Formula  Case  Theory  Remark  Initial-state Ga 1s core-level binding energy shift relative to the Ga average in the defect-free film [eV]  Initial-state Ga 1s core-level shift (CLS) from the same atom's binding energy in the pristine structure [eV]
Ga-Zn-O in the amorphous phase (Ga:Zn at. ratio 5:1)  Ga atom (bonded to 4 O; 2.93 Å from the defect) at an O vacancy (charge +2; the missing O was bonded to 2 Ga and 1 Zn; nearest metals Zn at 2.2 Å, Ga at 2.4 Å, Ga at 2.9 Å, Zn at 3.3 Å and Ga at 3.3 Å)  r2SCAN meta-GGA  not checked against measurements; a learned potential made the glass; includes a lasting rearrangement of the glass; without the cell's charged background, about 0.2 eV higher per unit of positive charge; with the core hole its sign may differ  -0.05  0.07
In-Ga-O in the amorphous phase (In:Ga at. ratio 1:5)  Ga atom (bonded to 4 O; 3.05 Å from the defect) at an O vacancy (charge 0; the missing O was bonded to 4 Ga; nearest metals Ga at 1.9 Å, Ga at 1.9 Å, Ga at 2.4 Å, Ga at 2.8 Å and Ga at 3.1 Å)  r2SCAN meta-GGA  not checked against measurements; a learned potential made the glass; includes a lasting rearrangement of the glass; with the core hole its sign may differ  -0.26  -0.06
a-In–Ga–Zn–O with cation ratio In:Ga:Zn = 2:3:1  Ga atom (neighbours O at 1.87, 1.88 and 1.93 Å; H at 1.53 Å; nearest metal Ga at 3.02 Å; 1.53 Å from the defect) at an O vacancy with one H 3.0 Å away (charge -1; as H on metal; the missing O was bonded to 2 Ga and 1 Zn; the metals nearest to the vacant site are Zn at 1.8 Å, In at 2.0 Å, In at 2.5 Å, Ga at 3.3 Å and Ga at 3.5 Å)  r2SCAN meta-GGA  not checked against measurements; a learned potential made the glass; metals trap two of the electrons, and in HSE06 such forms are almost never as stable as charge +1; includes a lasting rearrangement of the glass; without the cell's charged background, about 0.2 eV higher per unit of positive charge; with the core hole its sign may differ  0.24  0.00
amorphous In-Ga-Zn oxide (In:Ga:Zn = 1:4:1)  Ga atom (bonded to 4 O; 3.54 Å from the defect) at an O vacancy with one H 2.6 Å away (charge -1; as H on metal; the missing O was bonded to 1 In and 2 Ga; the metals nearest to the vacant site are Ga at 1.4 Å, In at 1.9 Å, Ga at 2.1 Å, Zn at 3.1 Å and Ga at 3.4 Å)  r2SCAN meta-GGA  not checked against measurements; a learned potential made the glass; metals trap two of the electrons, and in HSE06 such forms are almost never as stable as charge +1; without the cell's charged background, about 0.2 eV higher per unit of positive charge; with the core hole its sign may differ  -0.12  -0.07
Ga-Zn-O in the amorphous phase (Ga:Zn at. ratio 2:1)  Ga atom (bonded to 4 O; 3.51 Å from the defect) at an O vacancy (charge 0; the missing O was bonded to 3 Ga; nearest metals Ga at 1.5 Å, Ga at 1.9 Å, Ga at 2.2 Å, Ga at 3.1 Å and Zn at 3.4 Å)  r2SCAN meta-GGA  not checked against measurements; a learned potential made the glass; includes a lasting rearrangement of the glass; with the core hole its sign may differ  0.43  0.14
In-Ga-O in the amorphous phase (In:Ga at. ratio 1:2)  Ga atom (bonded to 5 O; 3.15 Å from the defect) at interstitial H (charge -1; as H on metal; nearest metals Ga at 1.7 Å, In at 1.9 Å, Ga at 3.1 Å, Ga at 3.2 Å and In at 3.2 Å)  r2SCAN meta-GGA  not checked against measurements; a learned potential made the glass; usually not the lowest form at this charge; includes a lasting rearrangement of the glass; without the cell's charged background, about 0.2 eV higher per unit of positive charge; with the core hole its sign may differ  -0.25  -0.05
amorphous Ga2O3  Ga atom (bonded to 5 O; 3.57 Å from the defect) at an O vacancy (charge +2; the missing O was bonded to 3 Ga; nearest metals Ga at 1.6 Å, Ga at 2.5 Å, Ga at 2.7 Å, Ga at 3.2 Å and Ga at 3.3 Å)  r2SCAN meta-GGA  not checked against measurements; a learned potential made the glass; without the cell's charged background, about 0.2 eV higher per unit of positive charge; with the core hole its sign may differ  0.37  0.41